Simulation summary

* amorphous InGaZnO4 (cooled at 270 K/ps), Zn atom (bonded to 4 O at 1.87 to 2.12 Å), defect-free, quenched sample 6: HSE06 on r2SCAN geometries (remark: such values missed their lab check; a learned potential made the glass; the sign means little, as η is near 1) quadrupole coupling C_Q of ⁶⁷Zn -33.4 MHz
* amorphous GaZnO_x (Ga/Zn = 2/1), Zn atom (bonded to 4 O; 4.00 Å from the defect) (the lower in coupling of 2 such) at an O vacancy (charge 0; the missing O was bonded to 3 Ga; nearest metals Ga at 1.4 Å, Ga at 1.6 Å, Ga at 2.3 Å, Ga at 3.4 Å and Zn at 3.4 Å): LAK on r2SCAN geometries (remark: such values missed their lab check; a learned potential made the glass) quadrupole coupling C_Q of ⁶⁷Zn -28.7 MHz
* amorphous InZnO_x (In/Zn = 1/3), Zn atom (bonded to 4 O; 2.43 Å from the defect) at an O vacancy (charge +2; the missing O was bonded to 1 In and 3 Zn; nearest metals Zn at 2.1 Å, In at 2.2 Å, Zn at 2.3 Å, Zn at 2.4 Å and In at 3.4 Å): HSE06 on r2SCAN geometries (remark: such values missed their lab check; a learned potential made the glass; includes a lasting rearrangement of the glass) quadrupole coupling C_Q of ⁶⁷Zn 33.2 MHz
* amorphous In-Ga-Zn oxide (In:Ga:Zn = 3:1:2), Zn atom (bonded to 4 O; 3.92 Å from the defect) at an O vacancy holding one H (charge +1; as H on metal; the missing O was bonded to 2 In and 2 Zn; nearest metals Zn at 1.9 Å, In at 2.1 Å, In at 2.9 Å, Zn at 3.1 Å and Ga at 3.1 Å): HSE06 on r2SCAN geometries (remark: such values missed their lab check; a learned potential made the glass) quadrupole coupling C_Q of ⁶⁷Zn 29.0 MHz
* amorphous oxide with a metal composition of In:Ga:Zn = 1:1:4, Zn atom (bonded to 4 O; 3.64 Å from the defect) at interstitial H (charge -1; as a hydroxyl; nearest metals Ga at 2.5 Å, Zn at 2.7 Å, In at 2.8 Å, Ga at 3.4 Å and Zn at 3.6 Å): LAK on r2SCAN geometries (remark: such values missed their lab check; a learned potential made the glass; metals trap two of the electrons, and in HSE06 such forms are almost never as stable as charge +1; includes a lasting rearrangement of the glass) quadrupole coupling C_Q of ⁶⁷Zn -18.0 MHz
* amorphous oxide with a metal composition of In:Ga:Zn = 1:1:2, Zn atom (bonded to 4 O; 2.48 Å from the defect) at interstitial H (charge -1; as a hydroxyl; nearest metals Ga at 2.3 Å, Zn at 2.4 Å, Zn at 2.5 Å, Zn at 2.5 Å and In at 3.1 Å): DFT (r2SCAN) (remark: such values missed their lab check; a learned potential made the glass; it may ionize in a larger cell; metals trap two of the electrons, and in HSE06 such forms are almost never as stable as charge +1) quadrupole coupling C_Q of ⁶⁷Zn -24.9 MHz, field-gradient asymmetry η 0.76
* amorphous oxide with a metal composition of In:Ga:Zn = 2:1:1, Zn atom (bonded to 4 O; 3.95 Å from the defect) at an O vacancy holding one H (charge -1; as H on metal; the missing O was bonded to 1 In, 1 Ga and 1 Zn; nearest metals In at 2.2 Å, In at 2.6 Å, Ga at 3.3 Å, Zn at 3.6 Å and Ga at 3.8 Å): DFT (r2SCAN) (remark: such values missed their lab check; a learned potential made the glass; it may ionize in a larger cell; metals trap two of the electrons, and in HSE06 such forms are almost never as stable as charge +1; includes a lasting rearrangement of the glass) quadrupole coupling C_Q of ⁶⁷Zn 28.5 MHz, field-gradient asymmetry η 0.23
* amorphous oxide with a metal composition of In:Ga:Zn = 5:1:6, Zn atom (bonded to 4 O; 3.61 Å from the defect) at interstitial H (charge +1; as a hydroxyl; nearest metals Zn at 2.6 Å, Ga at 2.7 Å, Zn at 2.8 Å, Zn at 2.8 Å and In at 2.9 Å): HSE06 on r2SCAN geometries (remark: such values missed their lab check; a learned potential made the glass) quadrupole coupling C_Q of ⁶⁷Zn -17.5 MHz